zinc-blende GaAs (F-43m), nitrogen–vacancy complex (N_As–V_As), total magnetization (μB): 0 for q = +3, 1 for q = +2 by HSE06 (remark: one charge is never the lowest (negative U); such energies were too low in their lab check) => vertical optical emission energy, conduction band to defect, charge +3 before capture 0.75 eV, vertical hole photoionization energy of the defect in charge state +3 0.61 eV
zircon-type ZrSiO4, iridium incorporated on the silicon sublattice, atoms exchanged with reservoirs of the pure elements by r2SCAN with HSE06 band edges (remark: not converged with the cell's size; not checked against measurements) => defect formation energy E^f for a mid-gap Fermi level 10.13 eV, most stable charge state with the Fermi level at midgap 0.00 e